{"formula": "LiInO", "sg": "P4/mmm", "case": "Cd_In, (001) biaxial strain ε_∥ = -1.5% (ordered-cell indexing), 1 of 8 sublattice sites", "xc": "PET-OMAD-S (machine-learned potential)", "substitution energy [eV]": 0.36}
{"formula": "GaInSe2", "sg": "P-6m2", "case": "Zn_In, 1 in every 8 substituted", "xc": "SevenNet-0+D3(BJ) (machine-learned potential)", "substitution energy [eV]": 0.40}
{"formula": "delta′-Ti2N", "sg": "I41/amd", "case": "O_N, 1 in every 10 substituted", "xc": "r2SCAN", "substitution energy [eV]": -1.46}
{"formula": "Ge2Si", "sg": "C2/m", "case": "Sb_Ge (next to 3 Ge and 1 Si), in-plane biaxial strain of +0.5%, (001) orientation (pseudocubic {311}), 1-in-24 substitution", "xc": "PW91", "remark": "doubtful: it includes the strain energy of another functional's geometry", "substitution energy [eV]": 0.84}